crystal	symmetry	theory	remark	magnetization M [μB/atom]
Zr₄Ba₄Te₃Se₉	Pm, #6	r²SCAN+D3	-	0.0
ZrNbI5	P-1	r²SCAN+D4	-	0.0
Pd3Pb2S2	R-3m	r²SCAN	-	0.0
nitrogen sesquioxide	P2₁2₁2₁, #19	r²SCAN+D4	-	0.0
PbPd₂Lu	P6₃/mmc, #194	r²SCAN	-	0.0
RbAuI2	I4/mcm	HSE	-	0.0
lead orthophosphate	C2/c, #15	r²SCAN	-	0.0
MoFeBr₂Cl₄	C2/c, #15	r²SCAN+U+rVV10	-	0.0
La2YbSb4	P-4m2	r²SCAN	the magnetic order is undecided	0.0
ZrLaAs	I4/mmm, #139	r²SCAN+rVV10	the magnetic order is undecided	0.0
Ni₃Ca	R-3m, #166	r²SCAN	-	0.3
La2Pd2BiSb	P3m1	r²SCAN	-	0.0
Mn₄Mg₂As₃	P4/nmm, #129	r²SCAN	the magnetic order is undecided	0.0
Sn₂Rh	I4/mcm, #140	r²SCAN	-	0.0
Lu₃O₄I	R-3m, #166	r²SCAN	-	0.0
CuLi₂N	Cmcm, #63	r²SCAN+rVV10	-	0.0
Lu4NbTl3	I4/mcm	r²SCAN	-	0.1
ZnCo	Pm-3m, #221	r²SCAN	-	0.0
SnMnCl₄	Fdd2, #43	r²SCAN+U	-	0.0
Cs₃PS₃	R3m, #160	r²SCAN+rVV10	-	0.0
TaTlK₂S₄	I-42m, #121	r²SCAN	-	0.0
Al3RhO6	Cm	r²SCAN+rVV10	-	0.0
Sr2AcOsO6	P21/c	r²SCAN	-	0.0
caesium triiodide	Cmcm, #63	GGA-PBE	-	0.0